compound; symmetry; method; result
CaSc₂Zn₉; R3̄m, No. 166; DFT (r2SCAN); "Ca 3d PDOS at EF (states/eV/Ca atom) 0.50; Sc 3d PDOS at EF (states/eV/Sc atom) 1.53; Zn 3d PDOS at EF (states/eV/Zn atom) 0.011"
melilite-type Ca₂MgO₇Si₂; -; DFT (r2SCAN); "shortest Si–O distance 1.60 Å; shortest Mg–O distance 1.92 Å; shortest Ca–O distance 2.40 Å"
Ca₂K₃NpO₆; C2/m, No. 12; r2SCAN+U; "O 2p PDOS per atom integrated over occupied states 5.0; mean energy of the filled oxygen 2p states measured from the valence band edge -2.69 eV"
Ag₂GeTe₃; Imm2, No. 44; r2SCAN+rVV10; "interband part of Im ε(ω) at a photon energy of 3 eV 7.6; interband part of Im ε(ω) at a photon energy of 5 eV 9.3"
Cl₂K₂N₄O₈Pt; P2₁/c, No. 14; hybrid DFT (HSE06); "calculated minimum direct band gap 3.31 eV; calculated Eg (with SOC) 3.35 eV; calculated direct gap Eg,dir with spin-orbit coupling included 3.35 eV"
AuIn₂Pt₂; Immm, No. 71; DFT (r2SCAN); "unscreened plasma energy of the conduction electrons 6.30 eV; smallest principal value of unscreened ħω_p 6.18 eV; lowest plasmon excitation energy 11.22 eV; Q_LSP (−ε′/ε″) at 633 nm 0.14; total solar absorptance of an opaque surface 34 %; light transmittance τv of a 10 nm layer 31 %"
NiRh₃Y₂; R3̄m, No. 166; DFT (r2SCAN); "yttrium electric field gradient (Vzz) 0.05 ×10²¹ V/m²; asymmetry parameter η of the Y EFG tensor 0.00; nickel electric field gradient (Vzz) -1.13 ×10²¹ V/m²; asymmetry parameter η of the Ni EFG tensor 0.00; magnitude of the Ni quadrupole coupling constant 4.43 MHz; highest nuclear quadrupole resonance frequency of nickel 2.21 MHz"
NiAu8; I4/mmm; DFT (r2SCAN); V/N 17 A^3/atom